Simulation summary

When the (10-11) surface of RhPt2Sn4 (R-3m) (3.6 Å film) is calculated with hybrid DFT (HSE06), the calculated band gap is 0.00 eV.
We ran GAM on a neutral Ta vacancy (site 2 of 2) in Ta2WMoN4 (P3m1) (32-atom cell) and found that its density of states within about 0.4 eV of the Fermi energy is 0.236 states/eV per atom.
When a neutral As-on-In antisite (site 2 of 2) in In2Al5As7 (Cm) (42-atom cell, from the pure elements) is calculated with DFT-LDA (remark: doubtful: it includes the strain energy of another functional's geometry), the formation energy is 1.62 eV.
When a v<sub>Al</sub><sup>0</sup> center (site 4 of 5) in monoclinic Ti<sub>3</sub>CoAl<sub>8</sub> (P2/m) (24-atom host supercell) is calculated with hybrid DFT (HSE06), the density of states within about 0.4 eV of the Fermi energy is 0.411 states/eV per atom.
When a v<sub>Cu</sub><sup>0</sup> center in orthorhombic ScCu<sub>2</sub>Si (Cmcm) (32-atom cell, μ<sub>i</sub> = μ<sub>i</sub>(pure element)) is calculated with SevenNet-0 (machine-learned potential), the formation energy is 0.95 eV.
We ran DFT (PBEsol) on a tetragonal YFeB(100) slab (P4/nmm) (t<sub>film</sub> = 3.5 Å) and found that its total magnetic moment per atom is 0.08 μB per atom.
When trigonal InGaSSe (P3m1) is calculated with rVV10, the calculated minimum direct band gap is 0.353 eV.
When an Ag<sub>Rh</sub> center in rhombohedral Sc<sub>4</sub>Rh<sub>2</sub>CoZn (R-3m) (1 out of 8) is calculated with DFT (r2SCAN), the a-axis length is 4.557 Å, the c is 22.46 Å, the mean dopant-site bond length (CN = 14) is 3.021 Å and the relative change in volume per atom is 1.332 %.
When rhombohedral Mo<sub>4</sub>Cr<sub>9</sub> (R-3m) is calculated with PET-OMat-S (machine-learned potential), the volume is 13.0 A^3/atom.
When In substituting for V in CV2 (P-3m1) (1 in 18) is calculated with r2SCAN+SOC, the density of states within about 0.4 eV of the Fermi energy is 0.534 states/eV per atom.
When tetragonal MnBiO<sub>4</sub> (I4<sub>1</sub>/amd) is calculated with HLE16, the max. atomic spin moment m<sub>s</sub> is 2.385 μ_B.
When monoclinic SrGe<sub>2</sub>Sb<sub>2</sub> (C2/m) is calculated with SevenNet-0 (machine-learned potential), the volume is 29.4 A^3/atom.
We ran DFT (r2SCAN) on a Ti<sub>Sc</sub> center in trigonal YScCu<sub>2</sub>Ga<sub>2</sub> (P-3m1) (1 out of 6) and found that its a-axis length is 4.244 Å, its c is 6.777 Å, its mean dopant-site bond length (CN = 12) is 2.800 Å and its relative change in volume per atom is -0.923 %.
When a (001) surface slab of Fe<sub>4</sub>Co<sub>3</sub> (parent-cubic {100} orientation, thickness of about 10 Å, with replacement of the outermost iron by manganese) is calculated with DFT (PBEsol), the calculated band gap is 0.00 eV.
When monoclinic BaSr<sub>3</sub>Cu<sub>2</sub> (C2/m) is calculated with HISS, the density of states within about 0.4 eV of the Fermi energy is 0.713 states/eV per atom.
We ran hybrid DFT (HSE06) on a v<sub>Mg</sub><sup>0</sup> center (site 2 of 5) in tetragonal Mg<sub>12</sub>AuIn<sub>3</sub> (P4/mmm) (32-atom host supercell) (remark: doubtful) and found that its density of states within about 0.4 eV of the Fermi energy is 0.383 states/eV per atom.
We ran vdW-DF-cx on an orthorhombic Au<sub>2</sub>In(100) slab (Cmc2<sub>1</sub>) (t<sub>film</sub> = 6.6 Å) (remark: doubtful: it includes the strain energy of another functional's geometry) and found that its surface energy is 1.21 J m⁻².
When the (100) surface of YAsO (Imm2) (3.9 Å film) is calculated with BLYP (remark: doubtful: it includes the strain energy of another functional's geometry), the surface energy is 0.41 J m⁻².
We ran MS0 on a Hf<sub>Ag</sub> center in 2H-elemental silver (1 out of 36) (remark: doubtful: it includes the strain energy of another functional's geometry) and found that its substitution energy is -0.01 eV.
We ran DFT (PBEsol) on a Zn<sub>P</sub><sup>0</sup> center in orthorhombic SrCaZnPAs (Cmc2<sub>1</sub>) (30-atom host supercell) (remark: doubtful: the result may have an error that comes from the set-up or the analysis) and found that its max. atomic spin moment m<sub>s</sub> is 0.129 μ_B.
When monoclinic Mg<sub>2</sub>Ag<sub>4</sub>SnGeSe<sub>8</sub> (C2) is calculated with DFT (PBEsol), the energy at which optical absorption first reaches 10 per micrometre is 1.447 eV, the spectral reflectance at 589 nm is 23.22 %, the refractive index at 589 nm is 2.466, the imaginary refractive index (589 nm) is 0.913, the refractive index at 193 nm is 1.891 and the imaginary refractive index (193 nm) is 1.938.
When a monoclinic AgBS<sub>2</sub>(001) slab (C2/c) (t<sub>film</sub> = 4.6 Å) is calculated with DFT (PBEsol), the CBM depth below vacuum is 3.88 eV.
We ran hybrid DFT (HSE06) on a Sn<sub>Ti</sub> center (5-fold site) in orthorhombic Ti<sub>4</sub>N<sub>3</sub> (Cmmm) (1 out of 16) and found that its density of states within about 0.4 eV of the Fermi energy is 0.375 states/eV per atom.
We ran HISS on a Co<sub>Zn</sub> center (site 2 of 3) in orthorhombic Sr<sub>2</sub>AuZn<sub>4</sub>Sn<sub>3</sub> (C222) (1 out of 12) and found that its density of states within about 0.4 eV of the Fermi energy is 0.266 states/eV per atom, its near-E<sub>F</sub> spin polarization is -0.45 %, its net μ<sub>spin</sub> per cell is 1.971 μ_B and its max. atomic spin moment m<sub>s</sub> is 1.982 μ_B.
When a monoclinic BaPd<sub>2</sub>SnSb(010) slab (P2<sub>1</sub>/m) (t<sub>film</sub> = 9.3 Å) is calculated with HISS, the E<sub>vac</sub> − E<sub>F</sub> is 3.98 eV.
When a Fe<sub>Co</sub> center in tetragonal CaCo<sub>2</sub>SiP (I4mm) (1 out of 10) is calculated with DFT (PBEsol), the substitution energy is 0.07 eV.
We ran DFT (PBEsol) on orthorhombic Sr<sub>4</sub>Cu<sub>4</sub>Bi<sub>3</sub>Sb (Imm2) and found that its incompressibility is 49 GPa.
When a Mo<sub>Nb</sub> center (site 3 of 3) in orthorhombic Ta<sub>7</sub>Nb<sub>5</sub> (Cmmm) (1 out of 10) is calculated with hybrid DFT (HSE06), the density of states within about 0.4 eV of the Fermi energy is 1.087 states/eV per atom.
When a Zn<sub>Fe</sub> center in trigonal Ba<sub>3</sub>Fe<sub>2</sub>InO<sub>9</sub> (P-3m1) (1 out of 4) is calculated with DFT (r2SCAN), the max. atomic spin moment m<sub>s</sub> is 2.791 μ_B.
When a rhombohedral Mg<sub>2</sub>Sc<sub>2</sub>Pt<sub>3</sub>(11-20) slab (R-3m) (t<sub>film</sub> = 9.1 Å) is calculated with SevenNet-0 (machine-learned potential), the surface energy is 1.07 J m⁻².
We ran DFT (r2SCAN) on an orthorhombic Ga<sub>5</sub>NAs<sub>4</sub>(100) slab (Imm2) (t<sub>film</sub> = 3.8 Å) and found that its CBM depth below vacuum is 3.57 eV.
When a v<sub>O</sub><sup>0</sup> center in trigonal SrRuTeO<sub>6</sub> (P312) (27-atom host supercell) is calculated with hybrid DFT (HSE06), the calculated widest gap in the density of states around E<sub>F</sub> is 1.944 eV, the calculated HOMO-LUMO gap is 1.944 eV, the net μ<sub>spin</sub> per cell is 6 μ_B and the max. atomic spin moment m<sub>s</sub> is 1.290 μ_B.